Simulation summary

We ran r²SCAN+SOC on TlSe-type In0.5Ga0.5Se(100) (I4/mcm) (t_film = 12.2 Å) and found that its work function Φ is 5.2 eV.
When a neutral Va(Sr) center (8-fold site) in monoclinic Sr3IrO6 (P2_1/c) (cell size N_atoms = 40) is calculated with DFT (PBEsol) (remark: not the ground state; doubtful), the total spin moment ms of the cell is 4 Bohr magnetons and the highest spin magnetic moment among all atomic sites is 1.113 Bohr magnetons.
When a neutral Va(O) center in cubic Sr3AlO (Pm-3m) (cell size N_atoms = 40) is calculated with DFT (r2SCAN), the average outward displacement of the defect's nearest neighbors is 0.134 angstrom and the max. displacement of host atoms is 0.134 angstrom.
We ran hybrid DFT (HSE06) on orthorhombic Ca2ZrO4(100) (Pbam) (t_film = 11.4 Å) and found that its calculated lowest direct band-gap energy E_dir is 3.845 eV.
We ran HSE12s on the (101) surface of scheelite-type LuVO4 (I41/a) (9.0 Å film) and found that its ionization energy is 7.4 eV.
When a P(S) center in tetragonal Mg2CuGaS4 (I-42m) (substitution level 1/16) is calculated with hybrid DFT (HSE06), the substitution energy E_sub is 2.6 eV.
When a Sb(Te) center (site 6 of 7) in monoclinic ordered WS0.25Te1.75 (Pm) (substitution level 1/14) is calculated with hybrid DFT (HSE06), the calculated widest DOS gap near the Fermi level EF is 0.676 eV and the calculated E_LUMO − E_HOMO is 0.000 eV.
When Sc4InAlN6 (Pm) is calculated with r²SCAN+rVV10, the calculated widest DOS gap near the Fermi level EF is 1.257 eV and the calculated E_LUMO − E_HOMO is 1.257 eV.
We ran SevenNet-l3i5 (machine-learned potential) on BaAgBiSe3 (P21/m) and found that its formation enthalpy is -0.9 eV atom⁻¹.
When orthorhombic Mn2Fe4GeGa (Amm2) is calculated with hybrid DFT (HSE06), the calculated band gap Eg is 0.0 eV.
We ran hybrid DFT (HSE06) on monoclinic CaBiS2Br(010) (C2/m) (t_film = 8.0 Å) and found that its electron affinity is 3.3 eV.
When rhombohedral In4AlN2As3(11-20) (R3m) (t_film = 7.8 Å) is calculated with DFT (r2SCAN), the electron affinity is 4.5 eV.
We ran PET-OMAD-S+D3(BJ) (machine-learned potential) on a Te(P) center (site 2 of 4) in monoclinic Ga4NP2As (Cm) (substitution level 1/12) and found that its substitution energy E_sub is 1.0 eV.
When a Se(I) center (site 2 of 4) in monoclinic CdI3 (C2) (substitution level 1/36) is calculated with DFT (PBEsol), the calculated widest DOS gap near the Fermi level EF is 1.091 eV and the calculated E_LUMO − E_HOMO is 0.263 eV.
When a Sn(Ge) center in orthorhombic MgGeN2 (substitution level 1/8) is calculated with DFT (LDA) (remark: doubtful: it includes the strain energy of another functional's geometry), the substitution energy E_sub is 1.2 eV.
We ran r²SCAN+D3(BJ) on a Lu(Ti) center in 1T-TiSe2 (P-3m1) (25% Lu doping) and found that its a is 3.647 angstrom, its unit cell dimension c is 5.961 angstrom, its ⟨d⟩ from the doped site to its 6 NNs is 2.706 angstrom and its volumetric strain based on volume per atom is 5.046 %.
We ran hybrid DFT (HSE06) on AgCu3In (P-1) and found that its calculated band gap Eg is 0.0 eV.
When a neutral O(i) center in monoclinic ordered In0.875Ga0.125Se0.875S0.125 (Pm) (pure-element reservoirs, 32-atom supercell) is calculated with DFT (LDA) (remark: doubtful: it includes the strain energy of another functional's geometry), the E_form is -2.4 eV.
When a Sb(S) center in 1T-VS2 (P-3m1) (substitution level 1/18) is calculated with DFT (LDA), the density of states N(E) averaged over approximately EF ± 0.4 eV is 0.653 states/eV per atom, the spin polarization near the Fermi level is 1.36 % and the highest spin magnetic moment among all atomic sites is 0.931 Bohr magnetons.
We ran PET-MAD-S 1.6+D3(BJ) (machine-learned potential) on hexagonal CsMo3S3(0001) (P6_3/m) (t_film = 8.8 Å) and found that its surface energy per unit area is 1.1 J/m².
We ran hybrid DFT (HSE06) on LaYFe2CGe2 (Cm) and found that its density of states N(E) averaged over approximately EF ± 0.2 eV is 0.324 states/eV per atom.
We ran hybrid DFT (HSE06) on the (010) surface of Na3HoCl6 (P21/c) (3.6 Å film) and found that its calculated band gap Eg is 3.9 eV.
When monoclinic Sc2Cu2Zn3 (C2/m) is calculated with vdW-DF3-opt1, the density of states N(E) averaged over approximately EF ± 0.2 eV is 0.621 states/eV per atom.
When orthorhombic Pd2B(110) (Pnnm) (t_film = 3.5 Å) is calculated with hybrid DFT (HSE06), the density of states N(E) averaged over approximately EF ± 0.2 eV is 0.354 states/eV per atom.
We ran hybrid DFT (HSE06) on trigonal Ir2RhCo3(11-20) (P3m1) (t_film = 5.3 Å) (remark: doubtful) and found that its work function Φ is 4.7 eV.
We ran r²SCAN+D3(BJ)-ATM on tetragonal Zr2Zn3 (P4/mbm) and found that its formation enthalpy is -0.3 eV atom⁻¹.
When the (001) surface of Nb2Ru (I4/mmm) (19.1 Å film) is calculated with hybrid DFT (HSE06), the density of states N(E) averaged over approximately EF ± 0.2 eV is 0.929 states/eV per atom.
When cubic RuSeTe (P2_13) is calculated with hybrid DFT (HSE06), the formation enthalpy is -0.6 eV atom⁻¹.
When Be3Zn4Te7 (R3m) is calculated with PET-OMat-S (machine-learned potential), the G_Hill is 26.50 GPa, the VRH Young's modulus is 67.05 GPa, the stiffness matrix element C11 is 86.29 GPa, the stiffness matrix element C12 is 29.84 GPa, the stiffness matrix element C13 is 24.23 GPa and the stiffness matrix element C33 is 98.94 GPa.
We ran DFT (r2SCAN) on Zn substituting for Al in Mg2AgAlTe4 (I-42m) (1 in 5) and found that its substitution energy E_sub is 1.3 eV.
When a neutral Va(Te) center in tetragonal ordered KNa0.5Li0.5Te (P-4m2) (cell size N_atoms = 24) is calculated with r²SCAN+D4, the calculated widest DOS gap near the Fermi level EF is 1.430 eV and the calculated E_LUMO − E_HOMO is 0.939 eV.
We ran DFT (r2SCAN) on cubic NbIrCuAl(110) (F-43m) (t_film = 4.3 Å) and found that its average nearest-neighbor distance ⟨dNN⟩ is 2.517 angstrom, its vertical distance between the film's topmost and bottommost nuclei is 2.313 angstrom and its smallest interatomic separation is 2.487 angstrom.